Calculated properties

amorphous InGaZnO4 of low density (4.75 g/cm³), Zn atom (bonded to 4 O at 1.87 to 2.11 Å), defect-free, quenched sample 3 by r2SCAN with semicore states (remark: such values missed their lab check; a learned potential made the glass) → ⁶⁷Zn C_Q -29.0 MHz
amorphous indium-zinc oxide (1:3 In:Zn), Zn atom (bonded to 4 O; 3.65 Å from the defect) at an O vacancy (charge 0; the missing O was bonded to 1 In and 3 Zn; nearest metals Zn at 1.7 Å, Zn at 1.9 Å, In at 2.2 Å, Zn at 2.4 Å and Zn at 3.1 Å) by HSE06 on r2SCAN geometries (remark: such values missed their lab check; a learned potential made the glass; it may ionize in a larger cell) → ⁶⁷Zn C_Q 41.5 MHz